Calculated properties

Compound; Symmetry; System; Theory; Remark; Result
NiAg6Al; P4/mmm, #123; -; r2SCAN+rVV10; -; electronic DOS in a window of about ±0.2 eV centered on the Fermi energy 0.410 states/eV per atom
CrPd2PtNi4; P4/mmm, #123; -; AM05+SOC; not the ground state; "electronic DOS in a window of about ±0.2 eV centered on the Fermi energy 1.520 states/eV per atom; maximum local spin moment 2.041 Bohr magnetons; largest single-atom μ_orb (magnitude) 0.023 Bohr magnetons"
Mg4ZnGa; P4/mmm, #123; uniaxial strain ∥ [100]: -1.5%; r2SCAN; -; "electronic DOS in a window of about ±0.2 eV centered on the Fermi energy 0.343 states/eV per atom; strain energy per atom 0.974 meV/atom; longitudinal stress in uniaxial tension (+) or compression (−) -0.573 GPa"
Ta4VWMn2; P4/mmm, #123; (001)-plane biaxial strain: +3%, cell clamped out of plane; GAM; -; "electronic DOS in a window of about ±0.2 eV centered on the Fermi energy 0.768 states/eV per atom; strain energy per atom 40.64 meV/atom; mean in-plane stress σ∥ (positive = tensile) 13.66 GPa"
MnB4; Immm, #71; -; WC; -; "electronic DOS in a window of about ±0.2 eV centered on the Fermi energy 0.152 states/eV per atom; spin polarization near the Fermi level -16.03 %; maximum local spin moment 0.547 Bohr magnetons"
NiTi2Ge2; C2/m, #12; -; PBEsol; -; electronic DOS in a window of about ±0.2 eV centered on the Fermi energy 0.669 states/eV per atom
NbSnAs; P4/nmm; -; r2SCAN; -; electronic DOS in a window of about ±0.2 eV centered on the Fermi energy 0.346 states/eV per atom
PtAg2CuAl4; P3m1, #156; -; r2SCAN; -; electronic DOS in a window of about ±0.2 eV centered on the Fermi energy 0.174 states/eV per atom
Sb3AsSeS2; Cm; -; r2SCAN; doubtful; electronic DOS in a window of about ±0.2 eV centered on the Fermi energy 0.071 states/eV per atom
Ti2Sn; P63/mmc, #194; -; PBEsol; -; "electronic DOS in a window of about ±0.2 eV centered on the Fermi energy 0.604 states/eV per atom; G_Hill 64.81 GPa; Young's modulus (Voigt–Reuss–Hill average) 165.9 GPa; single-crystal elastic constant C11 225.7 GPa; single-crystal elastic constant C12 111.3 GPa; single-crystal elastic constant C13 46.75 GPa"
Cu8FeCo; Cmmm, #65; -; PBEsol; -; "electronic DOS in a window of about ±0.2 eV centered on the Fermi energy 0.501 states/eV per atom; spin polarization near the Fermi level -38.13 %; maximum local spin moment 2.684 Bohr magnetons"
Ba2FeNbO6; P4/mmm, #123; relaxed from the Cm phase; r2SCAN; -; "electronic DOS in a window of about ±0.2 eV centered on the Fermi energy 0.148 states/eV per atom; spin polarization near the Fermi level -55.34 %; maximum local spin moment 4.001 Bohr magnetons; relative energy E_rel (reference: P4/mmm structure) 0.00 meV/atom"
MoCo5PtAl; Amm2, #38; -; rSCAN; doubtful; "electronic DOS in a window of about ±0.2 eV centered on the Fermi energy 0.924 states/eV per atom; spin polarization near the Fermi level -31.74 %; maximum local spin moment 1.463 Bohr magnetons"
Hf2ZnC; Cmcm; -; r2SCAN; -; electronic DOS in a window of about ±0.2 eV centered on the Fermi energy 0.374 states/eV per atom
CuSi; Immm; -; r2SCAN+rVV10; -; "electronic DOS in a window of about ±0.2 eV centered on the Fermi energy 0.241 states/eV per atom; average vF 8.627 10⁵ m/s"
BaPd2Zn; Pmmn; -; PBEsol; doubtful; electronic DOS in a window of about ±0.2 eV centered on the Fermi energy 0.401 states/eV per atom
CrB-type ZrSi; -; uniaxial strain ∥ [001]: -1%; HSE06; -; "electronic DOS in a window of about ±0.2 eV centered on the Fermi energy 0.219 states/eV per atom; average vF 5.757 10⁵ m/s; strain energy per atom 1.084 meV/atom; longitudinal stress in uniaxial tension (+) or compression (−) -1.988 GPa"
CaMnAsH; P4/nmm; at 15 GPa; LDA; -; "electronic DOS in a window of about ±0.2 eV centered on the Fermi energy 0.361 states/eV per atom; spin polarization near the Fermi level -9.86 %; maximum local spin moment 1.506 Bohr magnetons; MCA energy (positive for easy-axis anisotropy) 0.073 meV/atom; K_MCA (> 0 for an easy axis) 0.935 MJ/m³; atomic orbital magnetic moment (most magnetic element) 0.040 Bohr magnetons"
Ni7Cd; Fm-3m; -; PBEsol+SOC; -; "electronic DOS in a window of about ±0.2 eV centered on the Fermi energy 1.354 states/eV per atom; maximum local spin moment 0.489 Bohr magnetons; largest single-atom μ_orb (magnitude) 0.044 Bohr magnetons"
ZrTaRu2; P4/mmm; +2.4% uniaxial strain along [100]; HSE06; -; "electronic DOS in a window of about ±0.2 eV centered on the Fermi energy 0.627 states/eV per atom; average vF 3.928 10⁵ m/s; longitudinal stress in uniaxial tension (+) or compression (−) 1.854 GPa"
Co2Ga2Se5; P-3m1; at 4.5 GPa; r2SCAN+rVV10; doubtful; electronic DOS in a window of about ±0.2 eV centered on the Fermi energy 0.189 states/eV per atom
La4RuNi3; Pmm2, #25; in the unit cell of La4RuAu3; PBEsol; -; electronic DOS in a window of about ±0.2 eV centered on the Fermi energy 0.915 states/eV per atom
Ta4Pt5; I4/mmm; on the lattice of Ta4Co5; MS-PBEl; -; electronic DOS in a window of about ±0.2 eV centered on the Fermi energy 0.778 states/eV per atom
AmOCl; -; 2D sheet; r2SCAN; doubtful; "electronic DOS in a window of about ±0.2 eV centered on the Fermi energy 0.532 states/eV per atom; spin polarization near the Fermi level 100 %"
ScRh4Ga3; Pmmm, #47; -; WC; -; electronic DOS in a window of about ±0.2 eV centered on the Fermi energy 0.314 states/eV per atom
CoIr2Si4; C2/m; -; PBEsol; -; "electronic DOS in a window of about ±0.2 eV centered on the Fermi energy 0.339 states/eV per atom; spin polarization near the Fermi level 3.57 %; maximum local spin moment 0.339 Bohr magnetons"
TiPt2Al; P4/mmm; -3% biaxial strain in the (001) plane; WC; -; "electronic DOS in a window of about ±0.2 eV centered on the Fermi energy 0.520 states/eV per atom; average vF 4.478 10⁵ m/s"
Hf3Rh; Cmcm, #63; -; mBEEF; -; electronic DOS in a window of about ±0.2 eV centered on the Fermi energy 0.841 states/eV per atom
Fe3Pt4Si; I4/mmm, #139; in the unit cell of Fe3Co4Si; PBEsol; -; "electronic DOS in a window of about ±0.2 eV centered on the Fermi energy 1.014 states/eV per atom; spin polarization near the Fermi level -55.13 %; single-crystal elastic constant C11 753.5 GPa; single-crystal elastic constant C12 324.3 GPa; single-crystal elastic constant C13 660.8 GPa; single-crystal elastic constant C33 414.5 GPa"
Co3Al2B2; Cmmm, #65; -; HISS; -; electronic DOS in a window of about ±0.2 eV centered on the Fermi energy 0.345 states/eV per atom
Ni2Au; P-3m1, #164; -; r2SCAN-L; -; "electronic DOS in a window of about ±0.2 eV centered on the Fermi energy 1.102 states/eV per atom; average vF 2.938 10⁵ m/s; spin polarization near the Fermi level -68.12 %; maximum local spin moment 0.669 Bohr magnetons"
Nb6FeBi2; P-62m, #189; under biaxial strain of -1.5% in the (11-20) plane; PBEsol; -; "electronic DOS in a window of about ±0.2 eV centered on the Fermi energy 0.759 states/eV per atom; strain energy per atom 4.868 meV/atom; mean in-plane stress σ∥ (positive = tensile) -2.983 GPa"